When Y3AuO (space group Cmcm) is calculated with r2SCAN, the nearest neighbours (Y–O) is 2.47 Å and the nearest neighbours (Y–Au) is 2.97 Å.
When Ag₂AsMg₂O₆ (space group C2/m, monoclinic) is calculated with r2SCAN, the nearest neighbours (As–O) is 1.80 Å, the nearest neighbours (Mg–O) is 2.08 Å and the nearest neighbours (Ag–O) is 2.09 Å.
We ran r2SCAN on ZrZn2Al5 (space group I4/mmm) and found that its nearest neighbours (Zn–Al) is 2.75 Å and its nearest neighbours (Zr–Al) is 2.79 Å.
We ran r2SCAN on Pd₉Sc₂Sn (space group P4/mmm, tetragonal) and found that its nearest neighbours (Sc–Pd) is 2.80 Å, its nearest neighbours (Pd–Pd) is 2.81 Å and its nearest neighbours (Pd–Sn) is 2.82 Å.
When C₇H₆CuMo₂N₄O₇ (space group P1̄, triclinic) is calculated with r2SCAN+rVV10, the nearest neighbours (Cu–O) is 1.89 Å.
When BiCl₅CuK (space group C2/c, monoclinic) is calculated with r2SCAN+rVV10, the nearest neighbours (Cu–Cl) is 2.29 Å, the nearest neighbours (Bi–Cl) is 2.70 Å and the nearest neighbours (K–Cl) is 3.07 Å.
We ran r2SCAN on AgOSbSe (space group P2₁, monoclinic) and found that its nearest neighbours (Sb–O) is 2.02 Å, its nearest neighbours (Ag–Se) is 2.57 Å and its nearest neighbours (Sb–Se) is 2.61 Å.
When AgDySe₃Sr (space group P2₁/m, monoclinic) is calculated with r2SCAN+rVV10, the nearest neighbours (Ag–Se) is 2.63 Å, the nearest neighbours (Dy–Se) is 2.85 Å and the nearest neighbours (Sr–Se) is 3.12 Å.
When CHfTiZn (space group R3m, rhombohedral) is calculated with r2SCAN, the nearest neighbours (Ti–C) is 2.13 Å, the nearest neighbours (Hf–C) is 2.25 Å and the nearest neighbours (Ti–Zn) is 2.83 Å.
We ran r2SCAN+rVV10 on Ag₂Br₂Cl (space group C2/m, monoclinic) and found that its nearest neighbours (Ag–Cl) is 2.46 Å and its nearest neighbours (Ag–Br) is 2.65 Å.
We ran r2SCAN on AlP₂Pd₈ (space group C2/m, monoclinic) and found that its nearest neighbours (Pd–P) is 2.34 Å and its nearest neighbours (Pd–Al) is 2.56 Å.
When C₂Ga₂Ta₃Ti (space group P3m1, trigonal) is calculated with r2SCAN, the nearest neighbours (Ti–C) is 2.11 Å, the nearest neighbours (Ta–C) is 2.17 Å, the nearest neighbours (Ti–Ga) is 2.79 Å and the nearest neighbours (Ta–Ga) is 2.81 Å.
When NiScTi (space group Pnma, orthorhombic) is calculated with r2SCAN, the nearest neighbours (Ti–Ni) is 2.33 Å and the nearest neighbours (Sc–Ni) is 2.56 Å.
When pyrochlore O₇Pu₂Zr₂ is calculated with r2SCAN, the nearest neighbours (Zr–O) is 2.09 Å and the nearest neighbours (Pu–O) is 2.31 Å.
We ran r2SCAN on Ag₈Sc₂Zn (space group C2/m, monoclinic) and found that its nearest neighbours (Ag–Zn) is 2.66 Å, its nearest neighbours (Ag–Ag) is 2.79 Å and its nearest neighbours (Sc–Ag) is 2.83 Å.
When Pd₃Sc₂Si₅ (space group Ibam, orthorhombic) is calculated with r2SCAN, the nearest neighbours (Pd–Si) is 2.30 Å and the nearest neighbours (Sc–Si) is 2.94 Å.
When C7H4O3S (space group P21/c) is calculated with r2SCAN+rVV10, the nearest neighbours (H–O) is 0.98 Å, the nearest neighbours (C–H) is 1.08 Å, the nearest neighbours (C–O) is 1.22 Å, the nearest neighbours (C–C) is 1.38 Å and the nearest neighbours (C–S) is 1.75 Å.
When ErMn₂Si₂ (space group I4/mmm, tetragonal) is calculated with r2SCAN, the nearest neighbours (Mn–Si) is 2.38 Å and the nearest neighbours (Er–Si) is 2.99 Å.
We ran r2SCAN on NiPd₂Y₈ (space group C2/m, monoclinic) and found that its nearest neighbours (Y–Pd) is 2.79 Å and its nearest neighbours (Y–Ni) is 2.89 Å.
We ran r2SCAN+rVV10 on BiLa₄PSe₂ (space group P2/m, monoclinic) and found that its nearest neighbours (La–P) is 3.03 Å, its nearest neighbours (La–Se) is 3.04 Å and its nearest neighbours (La–Bi) is 3.18 Å.
When C₄Mg₃O₁₂Pb (space group R32, rhombohedral) is calculated with r2SCAN, the nearest neighbours (C–O) is 1.28 Å, the nearest neighbours (Mg–O) is 2.02 Å and the nearest neighbours (Pb–O) is 2.52 Å.
When C4H8F4MoN2O4Zn (space group P3121) is calculated with r2SCAN+rVV10, the nearest neighbours (Zn–F) is 2.06 Å.
We ran r2SCAN on ordered Ba₀.₅Sr₀.₅CuSF (space group P4mm, tetragonal) and found that its nearest neighbours (Cu–S) is 2.41 Å, its nearest neighbours (Sr–F) is 2.46 Å and its nearest neighbours (Ba–F) is 2.61 Å.
We ran r2SCAN+rVV10 on NaPbI3 (space group R3c) and found that its nearest neighbours (Na–I) is 3.13 Å and its nearest neighbours (Pb–I) is 3.21 Å.
We ran r2SCAN on La(CO₃)F (lanthanum fluorocarbonate) (space group P6̄2m, hexagonal) and found that its nearest neighbours (C–O) is 1.28 Å and its nearest neighbours (La–F) is 2.37 Å.
When AgRuO4 (space group I-4) is calculated with r2SCAN, the nearest neighbours (Ru–O) is 1.74 Å and the nearest neighbours (Ag–O) is 2.22 Å.
We ran r2SCAN on Ti3TaN4 (space group Pm-3m) and found that its nearest neighbours (Ta–N) is 2.14 Å and its nearest neighbours (Ti–N) is 2.14 Å.
When BrCl₃PdRb₂ (space group Amm2, orthorhombic) is calculated with r2SCAN+rVV10, the nearest neighbours (Pd–Cl) is 2.32 Å, the nearest neighbours (Pd–Br) is 2.44 Å and the nearest neighbours (Rb–Cl) is 3.31 Å.
When CuMg₈ (space group I4/mmm, tetragonal) is calculated with r2SCAN, the nearest neighbours (Mg–Cu) is 2.83 Å and the nearest neighbours (Mg–Mg) is 2.99 Å.
When Ni₃Zr₂ (space group Cmce, orthorhombic) is calculated with r2SCAN, the nearest neighbours (Ni–Ni) is 2.34 Å and the nearest neighbours (Zr–Ni) is 2.63 Å.
We ran r2SCAN on V5Mn4Pd (space group P4/mmm) and found that its nearest neighbours (V–Mn) is 2.57 Å and its nearest neighbours (V–Pd) is 2.72 Å.
We ran r2SCAN+rVV10 on Bi₂OSr₄ (space group I4mm, tetragonal) and found that its nearest neighbours (Sr–O) is 2.50 Å and its nearest neighbours (Sr–Bi) is 3.33 Å.